{"formula": "monoclinic ZrO2", "sg": "P21/c", "case": "Cl on O's site, charge 0, at a 3-fold site of O, C1 symmetry", "xc": "RPBE at r2SCAN's lattice", "interatomic distance d_Cl–Zr from the defect Cl, averaged over 2 adjacent Zr atoms [Å]": 2.439}